First-principles data

Within HSE06, rhombohedral Co4 Cu1 Ni1 (space group R3) (remark: doubtful: the cell isn't fully relaxed) is found to have a density of states within about 0.4 eV of the Fermi level of 0.294 states/eV per atom, a spin polarisation near the Fermi level of -16.54 % and a largest spin moment on one atom of 2.179 μB.
Ta(Fe)^0 in tetragonal B2 Fe1 Ta2 (space group P4/mbm) (cell size N_atoms = 30) was studied in r2SCAN, where its density of states within about 0.4 eV of the Fermi level equals 0.330 states/eV per atom, its spin polarisation near the Fermi level equals 15.77 %, its net spin moment of the cell equals 9.864 μB and its largest spin moment on one atom equals 2.053 μB.
Within r2SCAN+D3(BJ), Se(Y)^0 (next to 3 S and 3 Se) in triclinic S3 Se2 Y6 (space group P-1) (cell size N_atoms = 33) is found to have a density of states within about 0.4 eV of the Fermi level of 0.547 states/eV per atom.
Within GAM, V(Pd)^0 (next to 6 Ni, 2 Pd and 4 Sn) in orthorhombic Ni3 Pd3 Sn2 (space group Pmmm) (cell size N_atoms = 32) is found to have a density of states within about 0.4 eV of the Fermi level of 0.770 states/eV per atom.